Computed values

With PBE, we obtain for LaIr2BeSi (P4/nmm) a G of 46.3 GPa and an E of 126 GPa.